We ran r²SCAN with independent particles and HSE06's gap, where absorption reaches 1 per μm on Sr₂BaO₃ (space group P3̄m1) (gap: HSE06, wavelength: 589, thickness: 500) and found that its photon energy at which the absorption coefficient reaches 1 μm⁻¹ is 4.16 eV.
When Ba3Sc4O9 (space group R-3) (gap: HSE06, wavelength: 589, thickness: 500) is calculated with r²SCAN with independent particles and HSE06's gap, where absorption reaches 1 per μm (remark: by direct transitions alone, 0.31 eV above the indirect gap), the photon energy at which the absorption coefficient reaches 1 μm⁻¹ is 5.40 eV.
When YCrB₂O₆ (space group R3̄) (gap: HSE06, wavelength: 589, thickness: 500) is calculated with r²SCAN+U with independent particles and HSE06's gap, where absorption reaches 1 per μm (remark: by direct transitions alone, 0.30 eV above the indirect gap), the photon energy at which the absorption coefficient reaches 1 μm⁻¹ is 5.14 eV.
We ran r²SCAN with independent particles and B3LYP's gap, where absorption reaches 1 per μm on Cu16InAl15Se24S8 (space group P1) (gap: own, wavelength: 589, thickness: 500) and found that its photon energy at which the absorption coefficient reaches 1 μm⁻¹ is 2.61 eV.
We ran r²SCAN with independent particles and HSE06's gap, where absorption reaches 1 per μm on Cu₂BaO₂ (space group I4₁/amd) (gap: HSE06, wavelength: 589, thickness: 500) and found that its photon energy at which the absorption coefficient reaches 1 μm⁻¹ is 2.76 eV.